silicon carbide [F$\bar{4}$3m, #216], biaxial tension, ε$_{xx}$ = ε$_{yy}$, σ$_{zz}$ = 0, z ⊥ (111)
functional: RPBE
average in-plane true stress at 0.8% biaxial strain: 4.32 GPa
average in-plane true stress at 2% biaxial strain: 10.2 GPa
average in-plane true stress at 4% biaxial strain: 18.7 GPa
average in-plane true stress at 6% biaxial strain: 25.5 GPa
average in-plane true stress at 8% biaxial strain: 30.9 GPa
average in-plane true stress at 10% biaxial strain: 35.1 GPa

niobium trialuminide [I4/mmm, #139], D0₂₂, isotropic in-plane tension of (001), free to relax along the normal
functional: r2SCAN
average in-plane true stress at 0.8% biaxial strain: 2.70 GPa
average in-plane true stress at 2% biaxial strain: 6.34 GPa
average in-plane true stress at 4% biaxial strain: 11.5 GPa
average in-plane true stress at 6% biaxial strain: 15.6 GPa
average in-plane true stress at 8% biaxial strain: 18.8 GPa
average in-plane true stress at 10% biaxial strain: 21.3 GPa

boron arsenide [F$\bar{4}$3m, #216], biaxial tension, ε$_{xx}$ = ε$_{yy}$, σ$_{zz}$ = 0, z ⊥ (110)
functional: r2SCAN
average in-plane true stress at 12% biaxial strain: 25.6 GPa
average in-plane true stress at 14% biaxial strain: 26.8 GPa
average in-plane true stress at 16% biaxial strain: 27.2 GPa
average in-plane true stress at 18% biaxial strain: 27.0 GPa
average in-plane true stress at 20% biaxial strain: 26.0 GPa

titanium nitride [Fm$\bar{3}$m, #225], biaxial tension, ε$_{xx}$ = ε$_{yy}$, σ$_{zz}$ = 0, z ⊥ (110)
functional: PBEsol
remark: past the first instability in r2SCAN
average in-plane true stress at 8% biaxial strain: 37.4 GPa

zinc oxide [P6$_{3}$mc, #186], wurtzite phase, (11$\bar{2}$0) biaxial tension, equal in-plane strains, zero stress normal to the plane
functional: RPBE
average in-plane true stress at 0.8% biaxial strain: 1.41 GPa
average in-plane true stress at 2% biaxial strain: 3.58 GPa
average in-plane true stress at 4% biaxial strain: 7.20 GPa
average in-plane true stress at 6% biaxial strain: 10.7 GPa
average in-plane true stress at 8% biaxial strain: 13.8 GPa
average in-plane true stress at 10% biaxial strain: 16.2 GPa